Within r²SCAN with HSE06 band edges, Cl_O in ilmenite-type CuVO3 (R-3) (in the growth limit that most favours this defect) (remark: further charges may be stable) is found to have a formation energy (charge +1, Fermi level at VBM) of 1.03 eV.

Within r²SCAN with HSE06 band edges, Gd_Lu in fergusonite lutetium orthotantalate (C2/c) (in the growth limit that most favours this defect) is found to have a formation energy (charge 0, Fermi level at VBM) of 0.13 eV.

Within r²SCAN with HSE06 band edges, Co_Mg in MgCoBO4 (Pnma) (in the growth limit that most favours this defect) is found to have a formation energy (charge 0, Fermi level at VBM) of 0.37 eV.

S_O in baddeleyite-type titanium(IV) oxide (Wyck. 4e, frac. coords 0.05 0.74 0.54, defect's lowest-energy growth limit) was studied in r²SCAN with HSE06 band edges (remark: further charges may be stable), where its formation energy (charge +1, Fermi level at VBM) equals 1.42 eV.

Within r²SCAN with HSE06 band edges, Mg_i in beta-magnesium molybdate (in the growth limit that most favours this defect) (remark: further charges may be stable) is found to have a formation energy (charge 0, Fermi level at VBM) of 2.97 eV.

Within r²SCAN with HSE06 band edges, Ta vacancy in LiTaO3 (Pnma) (in the growth that favours it most) is found to have a formation energy (charge +3, Fermi level at VBM) of 4.04 eV, a formation energy (charge +2, Fermi level at VBM) of 3.77 eV, a formation energy (charge 0, Fermi level at VBM) of 6.07 eV, a formation energy (charge -1, Fermi level at VBM) of 7.65 eV, a formation energy (charge -2, Fermi level at VBM) of 10.08 eV and a formation energy (charge -3, Fermi level at VBM) of 11.54 eV.

H_i in Ba3Ir(CN)3 (P63/m) (in the growth limit that most favours this defect) was studied in r²SCAN with HSE06 band edges, where its formation energy (charge +1, Fermi level at VBM) equals 0.05 eV.

Within r²SCAN with HSE06 band edges, Cl_F in orthorhombic calcium difluoride (Wyckoff 4c, x = 0.48, y = 0.25, z = 0.84, in the chemical potential limit that most favors the defect) is found to have a formation energy (charge +1, Fermi level at VBM) of -0.58 eV.